Computed values

## WMoSi4 (Cmme), Mo(W)^{0} defect, relative to the pure elements, supercell of 36 atoms
r2SCAN meta-GGA results
remark: doubtful: it includes the strain energy of another functional's geometry
formation energy: -0.5 eV

## Rb2O6IBr (R3m)
HSEsol results
calculated widest gap near the Fermi level: 4.362 eV
calculated gap between filled and empty levels: 4.362 eV